First-principles data

HSE06 predicts that Ca6Cu6As3PSb2 (P-6) (remark: doubtful: it includes the strain energy of another functional's geometry) has a mixing enthalpy with respect to P-62m Ca3Cu3As2Sb and P-62m Ca3Cu3P2Sb of 0.633 meV/atom.
HSE06 gives Ca3Cu3AsPSb (P-62c) (remark: doubtful: it includes the strain energy of another functional's geometry) a mixing enthalpy with respect to P-62m Ca3Cu3As2Sb and P-62m Ca3Cu3P2Sb of 1.460 meV/atom.